First-principles data

Task: estimate the r²SCAN+rVV10 result for BiSr$_{3}$Te$_{4}$ in I4/mmm, tetragonal.
Answer: interband part of Im ε(ω) at a photon energy of 3 eV 3.2 and interband part of Im ε(ω) at a photon energy of 5 eV 6.2

Q: What does DFT-r2SCAN give for Al$_{8}$Zn$_{3}$Sr$_{3}$ in Immm, orthorhombic?
A: The interband part of Im ε(ω) at a photon energy of 3 eV is 16 and the interband part of Im ε(ω) at a photon energy of 5 eV is 3.8.

Task: estimate the DFT-r2SCAN result for AlY$_{2}$ in I4/mmm, tetragonal.
Answer: interband part of Im ε(ω) at a photon energy of 3 eV 11 and interband part of Im ε(ω) at a photon energy of 5 eV 4.5

Q: What does DFT-r2SCAN give for Y4Zn3Sn in R-3m?
A: The interband part of Im ε(ω) at a photon energy of 3 eV is 15 and the interband part of Im ε(ω) at a photon energy of 5 eV is 6.2.

Task: estimate the DFT-r2SCAN result for Au$_{2}$Ag$_{4}$Sr$_{3}$ in C2/m, monoclinic.
Answer: interband part of Im ε(ω) at a photon energy of 3 eV 5.5 and interband part of Im ε(ω) at a photon energy of 5 eV 4.0

Task: estimate the r²SCAN+rVV10 result for Sn$_{2}$BiLiSe$_{4}$ in P2/m, monoclinic.
Answer: interband part of Im ε(ω) at a photon energy of 3 eV 17 and interband part of Im ε(ω) at a photon energy of 5 eV 6.7

Q: What does DFT-r2SCAN give for Rh$_{3}$Sc in P6$_{3}$/mmc, hexagonal?
A: The interband part of Im ε(ω) at a photon energy of 3 eV is 18 and the interband part of Im ε(ω) at a photon energy of 5 eV is 9.3.

Task: estimate the DFT-r2SCAN result for Ga$_{4}$IrNi$_{2}$Sr in R$\bar{3}$m, rhombohedral.
Answer: interband part of Im ε(ω) at a photon energy of 0.5 eV 17, interband part of Im ε(ω) at a photon energy of 0.75 eV 29, interband part of Im ε(ω) at a photon energy of 1 eV 23, interband part of Im ε(ω) at a photon energy of 1.25 eV 20, interband part of Im ε(ω) at a photon energy of 1.5 eV 25 and interband part of Im ε(ω) at a photon energy of 2 eV 14

Task: estimate the DFT-r2SCAN result for SnRh$_{4}$Y$_{5}$ in P4/mmm, tetragonal.
Answer: interband part of Im ε(ω) at a photon energy of 0.5 eV 70, interband part of Im ε(ω) at a photon energy of 0.75 eV 56, interband part of Im ε(ω) at a photon energy of 1 eV 39, interband part of Im ε(ω) at a photon energy of 1.25 eV 26, interband part of Im ε(ω) at a photon energy of 1.5 eV 19 and interband part of Im ε(ω) at a photon energy of 2 eV 11

Q: What does DFT-r2SCAN give for Al$_{2}$Pt$_{8}$Zr in Immm, orthorhombic?
A: The interband part of Im ε(ω) at a photon energy of 0.5 eV is 72, the interband part of Im ε(ω) at a photon energy of 0.75 eV is 39, the interband part of Im ε(ω) at a photon energy of 1 eV is 30, the interband part of Im ε(ω) at a photon energy of 1.25 eV is 29, the interband part of Im ε(ω) at a photon energy of 1.5 eV is 31 and the interband part of Im ε(ω) at a photon energy of 2 eV is 25.

Q: What does DFT-r2SCAN give for La2MgZn3 in P-3m1?
A: The interband part of Im ε(ω) at a photon energy of 3 eV is 8.6 and the interband part of Im ε(ω) at a photon energy of 5 eV is 5.8.

Q: What does DFT-r2SCAN give for Zn$_{2}$Pd$_{3}$Mg in P4/mmm, tetragonal?
A: The interband part of Im ε(ω) at a photon energy of 3 eV is 8.0 and the interband part of Im ε(ω) at a photon energy of 5 eV is 6.1.